GGA-PBEsol predicts that Ni substituting for Pd (site 3 of 3) in Sr2Pd4Sn3As (space group P-4m2) (1 in 16) has a density of electronic states g(E) within roughly 0.4 eV on either side of the Fermi level of 0.493 states/eV per atom.